Computed values

compound & case & functional & remark & lower limit of log10 of the uptake rate on oxidised Cu over that on SiOCH at 150 °C & lower limit of log10 of the uptake rate on oxidised Cu over that on SiOCH at 250 °C & lower limit of log10 of the uptake rate on oxidised Cu over that on SiOCH at 350 °C & upper bound on log10(r$_{ox}$-Cu/r_SiOCH) at 150 °C & upper bound on log10(r$_{ox}$-Cu/r_SiOCH) at 250 °C & upper bound on log10(r$_{ox}$-Cu/r_SiOCH) at 350 °C \\
\hline
Cu$_2$O(100) model of Cu native oxide (5.6 bridging OH nm⁻²) compared with the methylated amorphous SiO$_2$ model of SiOCH (2.8 Si-CH$_3$ nm⁻², 1.4 OH nm⁻²) & initial uptake of bis(ethylcyclopentadienyl)ruthenium after the inhibitor acetic acid (100 Pa; a full layer wherever it stays), under 10 Pa of precursor & transition-state theory on optB88-vdW//r2SCAN+rVV10 (no better than guessing on published processes) & r2SCAN+rVV10 missed its lab check on sticking probabilities; first steps on ideal surfaces, not a film's selectivity; one patch of a glass that a learned potential made; the limits are for a further step that takes 1 s or no time; the slab may have a lower form; this approach missed its lab check on selectivity; uptake on oxidised Cu is rough & -12.0 & -13.2 & -13.9 & -6.7 & -6.3 & -6.0 \\